| crystal | symmetry | case | theory | remark | result |
|---|---|---|---|---|---|
| titanite-type CaGe2O5 | C2/c, #15 | conduction-band electrons | HSE06 + SOC | - | peak relaxation-time-normalized power factor at 300 K 2.5 ×10¹⁰ W/(m K² s); peak relaxation-time-normalized power factor at 600 K 6.8 ×10¹⁰ W/(m K² s); peak relaxation-time-normalized power factor at 900 K 12 ×10¹⁰ W/(m K² s) |
| Zn4OS3 | P-43m, #215 | hole transport | HSE06 + SOC | - | peak relaxation-time-normalized power factor at 300 K 22 ×10¹⁰ W/(m K² s); peak relaxation-time-normalized power factor at 600 K 67 ×10¹⁰ W/(m K² s); peak relaxation-time-normalized power factor at 900 K 110 ×10¹⁰ W/(m K² s) |
| NbIrS4 | Pmn2_1, #31 | hole transport | HSE06 + SOC | - | peak relaxation-time-normalized power factor at 300 K 7.3 ×10¹⁰ W/(m K² s); peak relaxation-time-normalized power factor at 600 K 11 ×10¹⁰ W/(m K² s); peak relaxation-time-normalized power factor at 900 K 16 ×10¹⁰ W/(m K² s) |
| Mg2Ge3O8 | C2/m, #12 | hole transport | r2SCAN + SOC | - | peak relaxation-time-normalized power factor at 300 K 24 ×10¹⁰ W/(m K² s); peak relaxation-time-normalized power factor at 600 K 38 ×10¹⁰ W/(m K² s); peak relaxation-time-normalized power factor at 900 K 42 ×10¹⁰ W/(m K² s) |
| ScSbTe3 | Pnma, #62 | conduction-band electrons | r2SCAN + SOC | The undoped crystal's own electrons and holes change the coefficient by 10 μV/K or more up to 10¹⁸ per cm³ at 600 K and up to 10¹⁹ at 900 K, and the second set's often at heavier doping and lower temperature too. Those values hang on the gap, and on giving electrons and holes the same relaxation time. r2SCAN usually makes a gap too narrow. HSE06 gives these bands a gap of 0.95 eV | peak relaxation-time-normalized power factor at 300 K 7.3 ×10¹⁰ W/(m K² s); peak relaxation-time-normalized power factor at 600 K 13 ×10¹⁰ W/(m K² s); peak relaxation-time-normalized power factor at 900 K 17 ×10¹⁰ W/(m K² s) |
| InOBr | Pmmn | holes | HSE06 + SOC | - | maximum power factor per unit relaxation time (PF/τ) for Seebeck magnitudes ≥ 100 μV/K at 300 K 17 ×10¹⁰ W/(m K² s) |
| Li8PtO6 | R-3, #148 | conduction-band electrons | r2SCAN + SOC | - | peak relaxation-time-normalized power factor at 300 K 19 ×10¹⁰ W/(m K² s); peak relaxation-time-normalized power factor at 600 K 25 ×10¹⁰ W/(m K² s); peak relaxation-time-normalized power factor at 900 K 23 ×10¹⁰ W/(m K² s) |
| AgCuO2 | C2/m, #12 | conduction-band electrons | HSE06 + SOC | - | peak relaxation-time-normalized power factor at 300 K 26 ×10¹⁰ W/(m K² s); peak relaxation-time-normalized power factor at 600 K 61 ×10¹⁰ W/(m K² s); peak relaxation-time-normalized power factor at 900 K 94 ×10¹⁰ W/(m K² s) |
| K2Zr(BO3)2 | R-3m, #166 | conduction-band electrons | HSE06 + SOC | - | peak relaxation-time-normalized power factor at 300 K 4.3 ×10¹⁰ W/(m K² s); peak relaxation-time-normalized power factor at 600 K 12 ×10¹⁰ W/(m K² s); peak relaxation-time-normalized power factor at 900 K 19 ×10¹⁰ W/(m K² s) |
| zinc monoxide | R3m, #160 | conduction-band electrons | HSE06 + SOC | - | peak relaxation-time-normalized power factor at 300 K 2.0 ×10¹⁰ W/(m K² s); peak relaxation-time-normalized power factor at 600 K 5.6 ×10¹⁰ W/(m K² s); peak relaxation-time-normalized power factor at 900 K 10 ×10¹⁰ W/(m K² s) |
| ErAlGe | Cmcm, #63 | hole transport | r2SCAN + SOC | The undoped crystal's own electrons and holes change the coefficient by 10 μV/K or more up to 10²¹ per cm³ at 300 K, up to 10²¹ at 600 K and up to 10²¹ at 900 K, and the second set's often at heavier doping and lower temperature too. Those values hang on the overlap, and on giving electrons and holes the same relaxation time. r2SCAN can close a real gap | peak relaxation-time-normalized power factor at 300 K 1.9 ×10¹⁰ W/(m K² s); peak relaxation-time-normalized power factor at 600 K 4.9 ×10¹⁰ W/(m K² s); peak relaxation-time-normalized power factor at 900 K 7.0 ×10¹⁰ W/(m K² s) |
| Ag3Bi3SnSe8 | R-3m | electrons | r2SCAN + SOC | The undoped crystal's own electrons and holes change the coefficient by 10 μV/K or more up to 10¹⁹ per cm³ at 300 K, up to 10²⁰ at 600 K and up to 10²⁰ at 900 K, and the second set's often at heavier doping and lower temperature too. Those values, of which some even have their sign reversed, hang on the gap, and on giving electrons and holes the same relaxation time. r2SCAN usually makes a gap too narrow. HSE06 gives these bands a gap of 0.45 eV | maximum power factor per unit relaxation time (PF/τ) for Seebeck magnitudes ≥ 100 μV/K at 300 K 3.0 ×10¹⁰ W/(m K² s); maximum power factor per unit relaxation time (PF/τ) for Seebeck magnitudes ≥ 100 μV/K at 600 K 17 ×10¹⁰ W/(m K² s) |